First-principles data

PBEsol run on GaAlPAs (Pmm2, #25) finished: median energy of the optical transitions = 4.184 eV